DFT results

Calculations on TiGe (P63/mmc, no. 194) with DFT (r2SCAN) yield a density of electronic states g(E) within roughly 0.2 eV on either side of the Fermi level of 0.285 states/eV per atom, a Fermi-surface average of v_F of 3.425 10⁵ m/s, an unscreened plasma energy averaged over polarisation directions of 2.362 eV, a basal-plane Drude plasma energy ħω_p of 2.202 eV, a Drude ħω_p (c-axis component) of 2.654 eV and a direction-averaged ρλ of 38.65 10⁻¹⁶ Ω m².

With DFT (PBEsol), we obtain for PbSr3S4 (P4/mmm, no. 123) (in the BaSr3S4 lattice) (remark: without LO-TO splitting) a highest phonon wavenumber at q = 0 (without LO–TO splitting) of 227 cm⁻¹.

With r2SCAN+rVV10, we obtain for In2GaF5 (I4mm) (+2% uniaxial strain along [110], other dimensions held) an average nearest-neighbor distance of 2.018 Å, a distance from gallium to the closest atom in its first coordination shell of 1.791 Å and a longest center-to-vertex distance in the Ga coordination polyhedron of 1.873 Å.

With PBEsol+U, we obtain for SrCo2Ge2 (I4/mmm) a volume of 17.0 Å^3/atom.

With DFT (r2SCAN), we obtain for Cs2Rb2I3Br (Cm, no. 8) a density of 3.575 g cm⁻³, an average nearest-neighbor distance of 3.662 Å, a lattice parameter along the a axis of 20.41 Å, a unit-cell parameter b of 5.108 Å, a unit-cell parameter c of 8.870 Å and an angle β between the conventional lattice vectors a and c of 115.7 deg.

Calculations on GeSiO4 (Pmmm, no. 47) with DFT (r2SCAN) (remark: without LO-TO splitting) yield a highest phonon wavenumber at q = 0 (without LO–TO splitting) of 929 cm⁻¹.

With DFT (PBEsol), we obtain for BaCaAuAs (F-43m) a lowest q = 0 optical phonon frequency ν_opt (minus sign if imaginary) of 62.09 cm⁻¹ and a birefringence (n_e − n_o) of 0.000.

Calculations on Ga2AlIn2Sb5 (R3m, no. 160) with TM (remark: doubtful: the cell isn't fully relaxed) yield a volume of 30.8 Å^3/atom.

Calculations on CaAu5 (P6/mmm, no. 191) with DFT (r2SCAN) yield a phonon resistivity ρ_ph perpendicular to c at room temperature of 22.38 μΩ cm, a phonon-induced electrical resistivity in the c direction at room temperature of 9.116 μΩ cm, a λ of 0.521 and an electron MFP at room temperature of 8.625 nm.

With PET-OMat-S (machine-learned potential), we obtain for Zr4Mo4Al3Ga (Amm2, no. 38) (+1.2% equibiaxial strain in (001)) a strain energy of 4.328 meV/atom and an average in-plane normal stress (+ tensile, − compressive) of 3.059 GPa.

Calculations on 1T-tantalum diselenide with r2SCAN+rVV10 yield a density of electronic states g(E) within roughly 0.2 eV on either side of the Fermi level of 0.513 states/eV per atom and a Fermi-surface average of v_F of 5.272 10⁵ m/s.

Calculations on L12 Fe3Ga (-1% equibiaxial strain in (001)) with r2SCAN+SOC yield a total magnetic moment per atom of 1.82 μB per atom.

With PET-OMat-S (machine-learned potential), we obtain for YScCu4 (C2/m, no. 12) a G_VRH of 31.18 GPa, a modulus of elasticity (Hill average) of 83.63 GPa, a ν (Hill average) of 0.341, a polycrystalline longitudinal sound velocity of 4.453 km/s, a transverse acoustic velocity v_T in polycrystalline form of 2.186 km/s and an elastic-constant Debye temperature T_D of 287.3 K.

With DFT (r2SCAN), we obtain for Ti2As (P4/nmm) a volume of 15.9 Å^3/atom.

Calculations on NaAcSeTe (R3m) with PET-OMat-S (machine-learned potential) yield a C44 of 10.89 GPa, a ν (Hill average) of 0.279, a polycrystalline longitudinal sound velocity of 2.837 km/s, a transverse acoustic velocity v_T in polycrystalline form of 1.572 km/s and an elastic-constant Debye temperature T_D of 160.7 K.

With hybrid DFT (HSE06), we obtain for Ni2C (Pnnm) a computed energy band gap of 0.00 eV.